| Crystal | System | Method | Remark | First moment of the lowest minority-spin V d conduction-band level above the VBM [eV] | low-energy edge of the first minority-spin vanadium d level in the conduction band, referenced to the valence band top [eV] | Upper edge of the lowest minority-spin V d band in the conduction band, above the VBM [eV] | Occupancy of the lowest V d level in the conduction band, minority spin [%] | Share on V of the lowest minority-spin V d level in the conduction band [%] |
|---|---|---|---|---|---|---|---|---|
| C2/m β-Ga2O3 with 1.67% V substitution on the Ga sublattice (6.3×10²⁰ dopants/cm³) | periodic array of neutral dopants, site beside 6 O, at the undoped r2SCAN lattice, no spin-orbit coupling | LAK on r2SCAN geometries | not checked against measurements | 4.92 | 4.82 | 5.00 | 0.0 | 78 |
| 1.56 at.% V-substituted Ge (Fd-3m, impurity density 6.8×10²⁰ cm⁻³) | periodic array of neutral dopants, at the undoped r2SCAN lattice, no spin-orbit coupling, conduction band edge taken at L | DFT-r2SCAN | not checked against measurements | 1.78 | 1.33 | 2.39 | 0.0 | 29 |